Simulation summary

| formula | symmetry | system | functional | density of states within about 0.4 eV of the Fermi energy [states/eV per atom] |
|---|---|---|---|---|
| TaHf2Se3Te3 | P3m1, no. 156 | neutral selenium-on-tellurium antisite (site 3 of 3), 36-atom cell | rVV10 | 0.376 |